Calculated properties

PET-MAD-S 1.6+D3(BJ) (machine-learned potential) predicts that Al3 As6 Ga2 In1 (Pm, monoclinic) (applied [010]–[001] shear of +3%) has an E_strain of 2.263 meV/atom and a shear stress τ of 1.020 GPa.